Relaxed structures from a DFT study of Co substituting for Si at the coincidence interface of tetragonal MoSi2(110) with Ti-terminated TiN(111)

They can include metastable forms and reference structures, such as a clean host or a free molecule. Learned potentials proposed many of the starting structures, and made any amorphous part.

A slab (CoMo24N27Si47Ti36, net moment 7 μB), relaxed in r2SCAN with the first 30 atoms held:
135
Lattice="9.0347 0 0 4.4959 7.8367 0 0 0 33.79" pbc="T T F"
N 1.582 0.814 12.535
N 4.575 0.823 12.461
N 7.62 0.825 12.458
N 3.077 3.426 12.525
N 6.094 3.425 12.522
N 9.102 3.429 12.535
N 4.577 6.044 12.522
N 7.598 6.045 12.522
N 10.599 6.021 12.461
Ti 10.594 7.78 13.434
Ti 4.599 2.537 13.63
Ti 3.063 5.188 13.63
Ti 7.581 2.528 13.669
Ti 6.103 5.179 13.734
Ti 9.111 5.2 13.676
Ti 4.539 7.78 13.669
Ti 7.618 7.778 13.676
Ti 1.567 2.552 13.761
Si 3.794 1.313 15.881
Si 8.425 1.291 15.889
Si 6.064 2.585 15.906
Si 10.635 5.1 15.881
Si 3.833 6.436 15.906
Si 8.305 6.454 15.917
Mo 3.84 3.868 16.049
Mo 8.342 3.867 16.03
Mo 6.08 7.774 16.03
Mo 10.596 7.781 15.954
Si 1.594 2.567 16.229
Si 6.069 5.159 16.208
Ti 1.579 2.559 6.502
Ti 4.592 2.563 6.504
Ti 7.603 2.562 6.503
Ti 3.082 5.17 6.504
Ti 6.09 5.172 6.505
Ti 9.098 5.17 6.503
Ti 4.579 7.782 6.503
Ti 7.586 7.781 6.503
Ti 10.601 7.784 6.504
N 3.084 1.689 7.61
N 6.099 1.69 7.606
N 9.113 1.69 7.611
N 4.586 4.3 7.612
N 7.597 4.3 7.613
N 10.608 4.297 7.61
N 6.084 6.913 7.613
N 9.094 6.911 7.607
N 12.109 6.911 7.606
Ti 1.583 0.816 8.828
Ti 4.592 0.818 8.804
Ti 7.609 0.818 8.804
Ti 3.081 3.429 8.822
Ti 6.093 3.43 8.821
Ti 9.104 3.43 8.828
Ti 4.581 6.041 8.821
Ti 7.59 6.04 8.821
Ti 10.603 6.038 8.804
N 10.598 7.782 10.044
N 1.576 2.557 10.074
N 4.58 2.564 10.066
N 7.611 2.565 10.068
N 3.078 5.159 10.066
N 6.091 5.172 10.086
N 9.097 5.159 10.066
N 4.586 7.787 10.068
N 7.576 7.786 10.066
Ti 3.087 1.688 11.317
Ti 6.101 1.704 11.27
Ti 9.103 1.684 11.323
Ti 4.595 4.305 11.336
Ti 10.609 4.3 11.317
Ti 9.075 6.9 11.271
Ti 12.122 6.906 11.27
Ti 7.588 4.3 11.351
Ti 6.08 6.904 11.351
Si 2.711 0.594 18.235
Si 7.219 0.592 18.184
Mo 4.968 1.898 18.224
Si 7.223 3.209 18.236
Si 9.472 4.518 18.235
Mo 11.727 5.826 18.223
Si 4.952 7.131 18.236
Si 9.48 7.135 18.188
Mo 9.467 1.895 18.267
Si 2.726 3.223 18.306
Si 4.938 4.504 18.297
Mo 7.23 5.831 18.264
Si 3.853 1.251 20.504
Si 8.357 1.251 20.52
Si 1.561 2.547 20.525
Si 6.083 2.543 20.505
Mo 3.832 3.863 20.516
Mo 8.348 3.863 20.509
Si 6.101 5.178 20.525
Si 10.613 5.183 20.506
Si 3.808 6.474 20.504
Si 8.34 6.475 20.518
Mo 6.079 7.781 20.506
Mo 10.597 7.782 20.496
Si 2.702 0.592 22.775
Si 7.216 0.592 22.769
Mo 4.963 1.903 22.766
Mo 9.48 1.903 22.765
Si 2.709 3.212 22.785
Si 7.228 3.214 22.775
Si 4.953 4.511 22.779
Si 9.468 4.512 22.775
Mo 7.215 5.822 22.765
Mo 11.73 5.82 22.762
Si 4.962 7.135 22.783
Si 9.478 7.135 22.775
Mo 3.832 3.87 25.009
Mo 8.342 3.859 25.014
Mo 6.078 7.781 25.006
Mo 10.603 7.778 25.007
Si 3.836 1.249 25.079
Si 8.366 1.261 25.056
Si 1.567 2.541 25.063
Si 6.073 2.545 25.053
Si 6.101 5.174 25.057
Si 10.616 5.177 25.051
Si 3.818 6.472 25.059
Si 8.325 6.477 25.061
Mo 4.927 1.881 27.209
Mo 9.494 1.914 27.207
Mo 7.229 5.827 27.206
Mo 11.737 5.826 27.197
Si 7.201 0.578 27.283
Si 2.714 3.208 27.29
Si 7.237 3.22 27.28
Si 4.929 4.503 27.284
Si 9.471 4.513 27.273
Si 9.472 7.138 27.289
Si 5.025 7.171 27.303
Co 2.725 0.606 27.44

A slab (CoMo24N27Si47Ti36, net moment 7.7 μB), relaxed in r2SCAN with the first 30 atoms held:
135
Lattice="9.0347 0 0 4.4959 7.8367 0 0 0 33.79" pbc="T T F"
N 1.582 0.814 12.535
N 4.575 0.823 12.461
N 7.62 0.825 12.458
N 3.077 3.426 12.525
N 6.094 3.425 12.522
N 9.102 3.429 12.535
N 4.577 6.044 12.522
N 7.598 6.045 12.522
N 10.599 6.021 12.461
Ti 10.594 7.78 13.434
Ti 4.599 2.537 13.63
Ti 3.063 5.188 13.63
Ti 7.581 2.528 13.669
Ti 6.103 5.179 13.734
Ti 9.111 5.2 13.676
Ti 4.539 7.78 13.669
Ti 7.618 7.778 13.676
Ti 1.567 2.552 13.761
Si 3.794 1.313 15.881
Si 8.425 1.291 15.889
Si 6.064 2.585 15.906
Si 10.635 5.1 15.881
Si 3.833 6.436 15.906
Si 8.305 6.454 15.917
Mo 3.84 3.868 16.049
Mo 8.342 3.867 16.03
Mo 6.08 7.774 16.03
Mo 10.596 7.781 15.954
Si 1.594 2.567 16.229
Si 6.069 5.159 16.208
Ti 1.579 2.559 6.502
Ti 4.592 2.563 6.504
Ti 7.603 2.562 6.503
Ti 3.082 5.17 6.504
Ti 6.09 5.171 6.505
Ti 9.098 5.17 6.503
Ti 4.579 7.782 6.503
Ti 7.585 7.781 6.503
Ti 10.6 7.784 6.504
N 3.084 1.689 7.61
N 6.098 1.69 7.606
N 9.113 1.689 7.611
N 4.586 4.3 7.612
N 7.597 4.3 7.613
N 10.608 4.297 7.61
N 6.084 6.913 7.613
N 9.094 6.911 7.607
N 12.109 6.911 7.607
Ti 1.583 0.816 8.828
Ti 4.592 0.818 8.804
Ti 7.609 0.818 8.804
Ti 3.081 3.429 8.822
Ti 6.093 3.43 8.821
Ti 9.104 3.43 8.828
Ti 4.581 6.041 8.821
Ti 7.59 6.04 8.821
Ti 10.603 6.038 8.804
N 10.598 7.782 10.044
N 1.576 2.557 10.075
N 4.58 2.564 10.066
N 7.611 2.565 10.067
N 3.077 5.159 10.066
N 6.091 5.172 10.086
N 9.097 5.159 10.066
N 4.586 7.787 10.067
N 7.576 7.786 10.066
Ti 3.087 1.688 11.317
Ti 6.101 1.704 11.27
Ti 9.103 1.684 11.324
Ti 4.595 4.305 11.336
Ti 10.609 4.3 11.317
Ti 9.075 6.9 11.271
Ti 12.123 6.906 11.27
Ti 7.588 4.3 11.351
Ti 6.08 6.904 11.351
Si 2.712 0.595 18.238
Si 7.219 0.593 18.184
Mo 4.968 1.898 18.218
Si 7.223 3.209 18.238
Si 9.474 4.518 18.238
Mo 11.727 5.826 18.218
Si 4.952 7.13 18.238
Si 9.479 7.134 18.191
Mo 9.467 1.894 18.263
Si 2.726 3.223 18.308
Si 4.937 4.503 18.303
Mo 7.231 5.832 18.259
Si 3.851 1.252 20.512
Si 8.357 1.251 20.521
Si 1.564 2.55 20.531
Si 6.083 2.543 20.501
Mo 3.83 3.863 20.517
Mo 8.346 3.865 20.499
Si 6.102 5.178 20.528
Si 10.611 5.179 20.512
Si 3.807 6.473 20.501
Si 8.341 6.475 20.518
Mo 6.08 7.778 20.499
Mo 10.595 7.78 20.489
Mo 9.467 1.894 22.733
Si 2.694 0.608 22.791
Si 7.219 0.592 22.776
Mo 4.974 1.899 22.756
Si 7.229 3.215 22.769
Si 4.95 4.511 22.775
Si 9.477 4.496 22.791
Mo 7.218 5.824 22.761
Mo 11.731 5.832 22.756
Si 4.96 7.133 22.769
Si 9.478 7.134 22.769
Si 2.679 3.196 22.853
Si 3.816 1.297 25.047
Si 8.458 1.31 25.033
Mo 3.864 3.882 25.015
Mo 8.316 3.888 25.009
Si 10.632 5.127 25.047
Si 6.099 5.176 25.044
Mo 6.085 7.74 25.009
Mo 10.604 7.786 25.021
Si 6.09 2.539 25.05
Co 1.652 2.601 25.132
Si 3.807 6.481 25.05
Si 8.337 6.473 25.052
Si 2.674 0.595 27.248
Mo 4.974 1.905 27.216
Mo 9.47 1.896 27.236
Si 2.709 3.213 27.231
Si 9.455 4.486 27.248
Mo 7.214 5.822 27.217
Mo 11.736 5.829 27.216
Si 7.203 0.583 27.258
Si 7.25 3.239 27.278
Si 4.936 4.503 27.268
Si 4.992 7.139 27.278
Si 9.494 7.143 27.286

A slab (CoMo24N27Si47Ti36, net moment 5.7 μB), relaxed in r2SCAN with the first 30 atoms held:
135
Lattice="9.0347 0 0 4.4959 7.8367 0 0 0 33.79" pbc="T T F"
N 1.582 0.814 12.535
N 4.575 0.823 12.461
N 7.62 0.825 12.458
N 3.077 3.426 12.525
N 6.094 3.425 12.522
N 9.102 3.429 12.535
N 4.577 6.044 12.522
N 7.598 6.045 12.522
N 10.599 6.021 12.461
Ti 10.594 7.78 13.434
Ti 4.599 2.537 13.63
Ti 3.063 5.188 13.63
Ti 7.581 2.528 13.669
Ti 6.103 5.179 13.734
Ti 9.111 5.2 13.676
Ti 4.539 7.78 13.669
Ti 7.618 7.778 13.676
Ti 1.567 2.552 13.761
Si 3.794 1.313 15.881
Si 8.425 1.291 15.889
Si 6.064 2.585 15.906
Si 10.635 5.1 15.881
Si 3.833 6.436 15.906
Si 8.305 6.454 15.917
Mo 3.84 3.868 16.049
Mo 8.342 3.867 16.03
Mo 6.08 7.774 16.03
Mo 10.596 7.781 15.954
Si 1.594 2.567 16.229
Si 6.069 5.159 16.208
Co 1.586 0.811 4.707
Ti 1.579 2.51 6.504
Ti 4.578 2.555 6.485
Ti 7.615 2.557 6.484
Ti 3.087 5.166 6.503
Ti 6.09 5.186 6.484
Ti 9.092 5.166 6.502
Ti 4.622 7.806 6.507
Ti 7.543 7.807 6.507
Ti 10.599 7.79 6.504
N 3.089 1.692 7.631
N 6.099 1.697 7.594
N 9.108 1.692 7.63
N 4.592 4.297 7.6
N 7.591 4.297 7.601
N 10.608 4.309 7.602
N 6.084 6.907 7.634
N 9.104 6.905 7.6
N 12.098 6.906 7.598
Ti 4.599 0.813 8.802
Ti 7.602 0.813 8.803
Ti 3.08 3.437 8.82
Ti 6.093 3.43 8.808
Ti 9.106 3.438 8.826
Ti 4.573 6.038 8.818
Ti 7.598 6.038 8.819
Ti 10.603 6.038 8.8
Ti 1.583 0.817 8.862
N 10.598 7.783 10.046
N 1.576 2.561 10.079
N 4.581 2.565 10.061
N 7.61 2.566 10.063
N 3.079 5.159 10.067
N 6.091 5.171 10.082
N 9.096 5.159 10.067
N 4.583 7.785 10.072
N 7.579 7.784 10.07
Ti 3.088 1.689 11.317
Ti 6.101 1.706 11.268
Ti 9.102 1.685 11.324
Ti 4.596 4.305 11.332
Ti 7.587 4.3 11.348
Ti 10.609 4.298 11.313
Ti 9.074 6.901 11.268
Ti 12.124 6.907 11.267
Ti 6.08 6.902 11.351
Si 2.711 0.593 18.237
Si 7.219 0.592 18.186
Mo 4.968 1.898 18.221
Si 7.223 3.208 18.237
Si 9.473 4.517 18.236
Mo 11.727 5.825 18.221
Si 4.952 7.13 18.236
Si 9.479 7.134 18.189
Mo 9.466 1.893 18.265
Si 2.726 3.222 18.307
Si 4.938 4.503 18.299
Mo 7.23 5.831 18.262
Si 3.853 1.25 20.506
Si 8.357 1.25 20.523
Si 1.56 2.546 20.528
Si 6.083 2.542 20.506
Mo 3.832 3.86 20.515
Mo 8.347 3.861 20.503
Si 6.101 5.177 20.528
Si 10.61 5.18 20.504
Si 3.81 6.473 20.503
Si 8.339 6.473 20.521
Mo 6.079 7.779 20.502
Mo 10.596 7.781 20.494
Mo 11.727 5.817 22.748
Si 2.702 0.59 22.772
Si 7.217 0.59 22.769
Mo 4.96 1.899 22.77
Mo 9.477 1.908 22.76
Si 2.704 3.207 22.791
Si 7.227 3.211 22.78
Si 4.954 4.511 22.779
Si 9.465 4.508 22.775
Mo 7.22 5.815 22.76
Si 4.965 7.135 22.791
Si 9.473 7.13 22.78
Mo 3.831 3.868 25.002
Mo 8.346 3.859 25.013
Si 10.606 5.168 25.032
Si 3.818 6.47 25.026
Mo 6.053 7.764 24.968
Mo 10.602 7.775 25
Si 3.832 1.244 25.098
Si 8.373 1.26 25.063
Si 1.581 2.516 25.091
Si 6.067 2.539 25.064
Si 6.107 5.177 25.064
Si 8.312 6.497 25.089
Mo 4.953 1.893 27.222
Mo 9.484 1.926 27.233
Mo 7.237 5.808 27.233
Mo 11.75 5.83 27.156
Si 4.973 7.138 27.23
Si 7.216 0.561 27.263
Si 7.232 3.214 27.251
Si 2.717 3.265 27.299
Si 4.923 4.52 27.264
Si 9.501 4.528 27.265
Si 9.526 7.109 27.298
